Calculated properties

When As diffusing along the Σ11 (113)[1-10] STGB of fcc Rh is calculated with DFT (PBEsol) (remark: the same calculation in r2SCAN missed its lab check), the As_Rh–V_Rh pair migration barrier along [1-10] is 1.26 eV, the As_Rh–V_Rh pair migration barrier along [33-2] is 1.68 eV, the As interstitial(cy) migration barrier along [1-10] is 2.16 eV and the As interstitial(cy) migration barrier along [33-2] is 2.21 eV.